First-principles data

Calculations on Zr₃SiO₈ (I4̄2m) with G₀W₀@r2SCAN, with spin-orbit coupling where it matters, at 300 K yield a G0W0 hole density-of-states effective mass of 4.48 m_e.
With PBEsol, we obtain for Ca₃N (P6₃/mcm) a cell volume per atom of 28 A^3/atom.
With HSE06, on the structure from r2SCAN, we obtain for ZnHfO3 (R3c) a HSE06 electronic dielectric constant of 4.10.
Calculations on the (130) surface of Hg2ZnS3 (Imm2) with r2SCAN+rVV10 yield a surface energy σ of 0.5 J m⁻².
With AMSET without the carriers' screening of phonons (r2SCAN's bands fitted to HSE06's, with spin-orbit coupling), we obtain for CaSn2O3 (Pnma) a polar optical phonon (POP) fraction of intrinsic hole scattering at 600 K of 97 %, a thermoelectric power factor (PF) anisotropy ratio, best/worst axis, with hole doping optimized for the best axis (AMSET, T = 600 K) of 11.9, a (S²σ)_max for hole doping along the highest-PF axis (AMSET, T = 600 K) of 5.7 μW/(cm K²), a hole conductivity σp from AMSET (10¹⁹ holes/cm³, 600 K) of 11 S/cm and an AMSET-calculated mobility at 600 K for a hole concentration of 10¹⁹ cm⁻³ of 7 cm² V⁻¹ s⁻¹.
With PBEsol, we obtain for CaGe₂O₅ (P1̄) (temperature: 300, grain: 20) a PBEsol phonon thermal conductivity in the c direction at 300 K from the Boltzmann transport equation of 6.20 W/mK.
With r2SCAN+rVV10, we obtain for NaTaN2 (R-3m) a theoretical density of 8.18 g cm⁻³, an E_hull (compound itself excluded from the hull) of -174 meV/atom and an energy of cohesion of 5.93 eV per atom.
Calculations on AlAsO3 (R-3) with r2SCAN0 (remark: without LO-TO splitting) yield a highest phonon wavenumber at q = 0 (without LO–TO splitting) of 853 cm^-1.